When Heusler InPd$_2$Er is calculated with r2SCAN, the mean Bader basin volume (Er) is 14.5 Å³, the mean Bader basin volume (Pd) is 20.9 Å³ and the mean Bader basin volume (In) is 18.7 Å³.